Calculated properties

CrAl4 (I4/m, No. 87), (101) face, 12.1 Å thick by DFT (r2SCAN) (remark: doubtful) → work function 4.3 eV
NbPdSi (Pnma, No. 62), Pt_{Pd} center, 1 out of 8 by r2SCAN+rVV10 → substitution energy -0.5 eV
YVN2 (P63/mmc, No. 194), (11-20) face, 6.1 Å thick by DFT (r2SCAN) (remark: doubtful) → work function 2.4 eV
Cu8Se (I4/mmm) by DFT (PBEsol) → frequency of the lowest Γ-point optical mode (negative values denote imaginary frequencies) 101.0 1/cm
Cs2RuF2Br4 (I4/mmm, No. 139) by DFT (r2SCAN) → formation energy per atom -1.8 eV/atom
Zr3Ni (Cmcm, No. 63), (110) face, 12.3 Å thick by DFT (LDA) → mean density of states in a window of roughly ±0.2 eV centred on EF 1.040 states/eV per atom
Na3AgAl2B2S8 (C2, No. 5) by DFT (r2SCAN) → electron band mass 0.33 m_0
PbF3 (Fm-3m, No. 225) by hybrid DFT (HSE06) → calculated energy gap 3.5 eV
CaCu2In (Pmma, No. 51), Vac_{In}^0 center, 32-atom supercell, elemental reference states by DFT (r2SCAN) → formation energy E_f 1.6 eV
Cr2InCl6 (P-31m, No. 162), (11-20) face, 12.4 Å thick by HISS (remark: doubtful: this k-mesh is coarse for a metal) → ionization energy 7.3 eV
InAl3B2As6 (P1, No. 1), Si_{B} center (site 1 of 2), 1 out of 4 by DFT (r2SCAN) → a-axis lattice constant 3.939 angstrom, unit cell dimension b 6.804 angstrom, c lattice constant 10.38 angstrom, mean dopant-site bond length (CN = 4) 2.522 angstrom, change in average atomic volume 3.373 %
AuN2Te (P-1, No. 2) by OFR2 (remark: doubtful: it includes the strain energy of another functional's geometry) → formation energy per atom 0.0 eV/atom